First-principles data

1. In₂GaAl₂P₅ (Cm, No. 8): TPSS (remark: doubtful: it includes the strain energy of another functional's geometry) alloy formation enthalpy from the Cm parent compounds Ga₃Al₂P₅ and In₃Al₂P₅ 11.84 meV/atom